When a Ti atom (in HI2OTi; bonded to O and 2 I, and to 2 O of the surface) of the adsorbed product of the step O-TiI3* + H2O → O-TiI2(OH)* + HI (earlier: TiI4 binds at O-H and loses I as HI) on hydroxylated anatase TiO2(001) at a terminal OH coverage of 4.7 nm⁻² (θ = 0.78 nm⁻²) is calculated with PBEsol ΔSCF on r²SCAN+rVV10 geometries (remark: its lab check passed, but had no case like this; the real surface's full reconstruction is left out; the product may have lower forms; less sure for a transition metal in a compound), the E_B(Ti 2p3/2) − E_B(substrate Ti 2p3/2) is -0.74 eV.
When a C atom (bonded to 2 H, C and Zn) of intact adsorbed ZnEt2 on surface-hydroxylated m-ZrO2(-111) (4.5 OH_br/nm²) (θ = 0.75 nm⁻²) is calculated with r²SCAN ΔSCF on r²SCAN+rVV10 geometries (remark: its lab check passed, but had no case like this; a bond of the surface opens), the E_B(C 1s) (adsorbate-free surface E_vac = 0, calibrated to one experimental line) is 287.96 eV.
We ran LAK with a full core hole on r²SCAN geometries on an O atom (of a hydroxyl; neighbours Ga at 1.88 Å (which has 4 O), Ga at 1.96 Å (5 O); H at 0.982 Å; 0.98 Å from the defect) at interstitial H (charge +1; as a hydroxyl; nearest metals Ga at 2.5 Å, Ga at 2.5 Å, Ga at 2.7 Å, Ga at 2.9 Å and Ga at 3.1 Å) in amorphous Ga2O3 (a-Ga2O3) (smeared by 1 eV, energy axis anchored to the peak position measured for ZnO) (remark: not checked against measurements; a learned potential made the glass) and found that its oxygen K-edge photoabsorption cross section at peak 1 of 4 is 0.99 Mb, its oxygen K-edge photoabsorption cross section at peak 2 of 4 is 1.24 Mb, its absolute height of the 3rd of 4 oxygen K-edge absorption peaks is 0.53 Mb and its peak absorption cross section σ_peak at the oxygen K edge (4th peak out of 4) is 0.56 Mb.
When Sn_2 on bare wz-ZnO(10-10) (most favorable lying-down configuration) is calculated with r²SCAN+rVV10, the shortest Sn-Sn internuclear distance in the cluster is 2.85 Å, the shortest interatomic distance to O in the surface is 2.20 Å, the Bader charge transfer from the cluster to the support (positive when the cluster loses electrons) is 0.73 e, the cluster-projected net spin moment, Hirshfeld scheme is 0.0 μB and the cluster–support adhesion energy, E_adh (gas-phase cluster fixed in the adsorbed geometry as reference, positive for binding) is 3.33 eV.
We ran rev-vdW-DF2 on the band of the rock of NH2 bonded to Si (one mode per cell) at the reacting site after the step N-H* + N-HfCl3* → (N)2HfCl2* + HCl (earlier: HfCl4 binds at N-H and loses Cl as HCl) on β-phase Si3N4 (0001) surface with areal densities of 6.0 NH2/nm² and 6.0 NH/nm² (A_cell = 1.5 nm²) (remark: not checked against measurements; the product may have lower forms) and found that its I_IR per cell (E ⊥ surface) is 0.1 km/mol.
We ran RPBE on r²SCAN geometries on amorphous Ni50Zr50 with one Zr atom replaced by W (averaged over sites) (remark: not checked against measurements; a learned potential made the glass; only 2 sites gave a value) and found that its formation energy of the substitutional atom, bulk W and Zr references is 1.04 eV.
When the reaction Al(C2H5)2(acac)* → Al(C2H5)2* + acac* on Al/Cu-terminated θ-CuAl2(101) (acac: acetylacetonate) is calculated with r²SCAN+rVV10//rev-vdW-DF2 (remark: this method puts whole depositions too far uphill), the reaction energy for separately adsorbed reactants and products is 0.32 eV.
When the etch step (*O)2SiF2 + HF(g) → (*O)SiF3 + *OH (HF breaking the Si-O back bond; once the site has reacted with 2 HF) on adsorbate-free α-quartz SiO2(0001) terminated by siloxane bridges (1.44 nm² slab model) is calculated with HSE06-D3(BJ)//r²SCAN+rVV10 (remark: one edge is a state of the slab's back), the computed E_g of the thin slab before reaction, surface states included is 7.52 eV, the highest occupied level of the slab relative to the vacuum level before reaction is -9.76 eV, the E_LUMO (slab, before reaction, vs. vacuum) is -2.25 eV, the computed electronic gap of the thin slab model at the TS geometry, counting surface states is 7.57 eV and the computed thin-slab energy gap with the products still on the surface, taking surface states into account is 7.47 eV.